DFT results

YbRu₃B₂ (P6/mmm, No. 191), (101̄0)-oriented surface, outermost layer B, subsurface 2 Ru
functional: r2SCAN
work function: 5.26 eV

paralstonite barium calcium carbonate, point defect Cl_O, site 6g at 0.18 0.65 0.18, in the growth that favours it most
functional: r2SCAN with HSE06 band edges
formation energy with the Fermi level at midgap: 3.11 eV

Ga₃AlP₄ (I4̄2m, No. 121), (001)-oriented surface, outermost layer half a plane of Ga, subsurface 2 P
functional: r2SCAN
unoccupied surface-state depth (E_c − E_ss): 0.65 eV
directionally averaged tensile surface stress: -0.1 N/m

Mg2SeS (P3m1), Cl on S's site, in the growth that favours it most
functional: r2SCAN with HSE06 band edges
remark: further charges may be stable
formation energy with the Fermi level at midgap: -0.22 eV

VO (vanadium(II) oxide) (Pmmn, No. 59), (010)-oriented surface, outermost layer VO, subsurface VO, from the bulk band edges
functional: r2SCAN+U
EA: -0.11 eV

LaMgPt (P-62m), (11-20) surface, ending in Mg over 2 La
functional: r2SCAN
work function: 2.77 eV

Sc2SiS (Cmcm), (110) surface, ending in Sc over S, Sc and Si
functional: r2SCAN
directionally averaged tensile surface stress: 1.2 N/m

Ag3SeF8 (C222), (001) surface, ending in Ag over 2 F
functional: r2SCAN
work function: 6.38 eV

epsilon-iron monosilicide (P2₁3, No. 198), dilute point defect B_Si
functional: r2SCAN
solution energy referenced to the solute chemical potential at saturation: 1.24 eV
ΔV: -4.2 Å³ per solute atom
magnetic moment of the solute atom: 0.1 μB

Ba3CrO5 (I4/mcm), (100) surface, ending in Ba over 2 O, from the bulk band edges
functional: HSE06
remark: The ionisation energy lies outside the usual range, so it may be wrong
VBM depth below vacuum: 2.35 eV

Co21Ge2B6 (Fm-3m), neutral B vacancy, B-rich
functional: r2SCAN
E_f (unrelaxed): 1.98 eV
net moment change: 3.2 μB

AgIr(SO₄)₂ (C2/m, No. 12), point defect Cd_Ag, in the growth that favours it most
functional: r2SCAN with HSE06 band edges
remark: further charges may be stable
formation energy with the Fermi level at midgap: 1.93 eV